Calculated properties

LDA run on Ca₂IrGaN (space group P4/mmm, #123) finished: electronic density of states near the Fermi level (within about 0.2 eV) = 0.492 states/eV per atom